Relaxed structures from a DFT study of the aqueous oxidation of the Si-Ge bond of Si(GeH3)(OH)2-GeH3 (a cluster model of SiGe) by HO2⁻; 2 further explicit waters, multistep oxidation

They can include metastable forms and fragments. Learned potentials proposed many of the starting structures.

The reactants' complex (2 Ge, 13 H, 6 O and 1 Si atoms, charge -1, singlet), relaxed in B3LYP-D4 in a continuum of water:
22
pbc="F F F"
O -0.618 0.297 1.156
Si 0.59 -0.687 0.774
O 2.015 0.158 0.515
Ge 1.128 -2.268 2.506
Ge 0.096 -1.902 -1.255
O 0.039 2.793 0.913
O 1 2.666 -0.159
O -0.673 2.228 -2.194
O -2.398 0.735 -0.73
H -0.241 1.822 1.071
H 1.845 1.071 0.185
H -0.043 -3.249 2.761
H 1.433 -1.583 3.862
H 2.36 -3.142 2.164
H -1.294 -2.588 -1.218
H 0.094 -0.99 -2.509
H 1.12 -3.03 -1.546
H -1.36 1.68 -1.727
H -1.138 3.03 -2.478
H 0.415 2.558 -0.967
H -1.751 0.514 0.013
H -2.619 -0.116 -1.137

The products' complex (2 Ge, 13 H, 6 O and 1 Si atoms, charge -1, singlet), relaxed in B3LYP-D4 in a continuum of water:
22
pbc="F F F"
O 0.943 -0.778 0.305
Si 0.496 0.493 -0.547
O 0.662 0.311 -2.191
Ge -1.813 0.966 -0.083
Ge 1.949 2.589 1.316
O -0.057 -3.056 -0.497
O 1.366 1.861 -0.241
O -0.53 -2.053 -2.986
O 0.223 -0.685 2.863
H -0.858 -3.216 0.023
H 0.238 -0.504 -2.556
H -2.093 1.148 1.433
H -2.367 2.246 -0.764
H -2.754 -0.183 -0.536
H 2.543 3.942 0.903
H 3.005 1.645 1.911
H 0.731 2.743 2.241
H -0.443 -2.502 -2.104
H -0.58 -0.142 2.859
H -1.482 -1.92 -3.107
H 0.497 -0.72 1.898
H 0.323 -2.185 -0.141

An intermediate (2 Ge, 13 H, 6 O and 1 Si atoms, charge -1, singlet), relaxed in B3LYP-D4 in a continuum of water:
22
pbc="F F F"
O 0.2 -1.373 0.509
Si -0.84 -0.155 -0.065
O -2.349 -0.077 0.688
Ge -0.015 1.37 -1.782
Ge -1.9 -1.614 -1.836
O -0.094 1.064 1.037
O -0.283 0.816 2.483
O 2.02 -0.806 2.473
O 2.605 1.573 1.025
H 0.041 -2.265 0.172
H -2.343 0.446 1.507
H -1.154 1.675 -2.794
H 1.075 0.644 -2.617
H 0.592 2.747 -1.4
H -3.184 -1.003 -2.483
H -2.385 -3.027 -1.363
H -1.018 -1.955 -3.082
H 0.499 0.249 2.69
H 2.487 -0.062 2.038
H 1.465 -1.172 1.745
H 2.954 1.46 0.129
H 1.627 1.465 0.928
